First-principles data

At the PET-OMat-S (machine-learned potential) level, As2In6PSb3 [Cm, No. 8] shows a ΔEf of 0.01 eV atom⁻¹.
According to LDA, a 2D sheet of Hf2Nb2S10Zr has a workfunction of 5.94 eV.
According to HSE06@PBE, zinc silicon nitride [R-3m, No. 166] has a theoretical energy band gap of 3.43 eV.
At the PBEsol level, the NaCl-type cerium monosulfide(110) surface (5.9 Å film) shows a DOS within ~0.2 eV of EF of 3.390 states/eV per atom.
According to r2SCANh, ordered Hf0.5Zr0.25Ti0.25O2 [I-4, No. 82] has a theoretical energy band gap of 4.72 eV.
At the PBE level, the cubic scandium(III) nitride(001) surface (17.9 Å film) shows a theoretical energy band gap of 0.00 eV. When bulk ScN (Fm-3m) is measured, the band gap is 0.9 eV.
At the PBE level, EuGdO2 [R3m, No. 160] shows an average volume per atom of 20.0 Å³/atom.
At the MACE-MPA-0 (machine-learned potential) level, Co3Pd [Pmmm, No. 47] shows an incompressibility of 179 GPa.
According to PBE+D3(BJ), Al replacing Ge in phenacite-type trigermanium tetranitride (1 in 12) (remark: doubtful: it includes the strain energy of another functional's geometry) has an energy of substitution of -1.46 eV.
At the PBE level, Sr substituting for Na (13-fold site) in Na2BaSi4 [Ima2] (1 in 8) shows a unit-cell parameter a of 9.693 Å, a lattice parameter b of 17.62 Å, a lattice parameter c of 8.563 Å, an average nearest-neighbor distance at the 13-coordinate dopant site of 3.594 Å and a volumetric strain based on volume per atom of -1.456 %.
According to PBEsol, the AsBeNa(11-20) surface [P63/mmc, No. 194] (5.7 Å film) has an E_vac − E_CBM of 3.27 eV.
At the PBEsol level, the hexagonal close-packed yttrium(0001) surface (8.4 Å film) shows an E_surf of 1.09 J m-2.
At the LDA level, the ordered Sc0.5In0.5N(110) surface [P4/mmm, No. 123] (9.2 Å film) shows an E_surf of 1.23 J m-2.
According to r2SCAN, ordered Ta0.5Nb0.5VO5 [Pm, No. 6] has an average volume per atom of 15.2 Å³/atom.
At the SevenNet-0 (machine-learned potential) level, a neutral F interstitial in rutile germanium(IV) oxide [P42/mnm, No. 136] (24-atom cell, O-rich) shows a defect formation energy of 2.71 eV.
At the PBE+D3(BJ) level, HfPtS4 [P2/m, No. 10] shows a unit-cell parameter a of 5.634 Å, a lattice parameter b of 3.590 Å, a lattice parameter c of 5.862 Å, a volumetric mass density of 7.034 g/cm3, an avg. NN distance rNN of 2.441 Å and a β angle of the conventional unit cell of 92.29 degrees.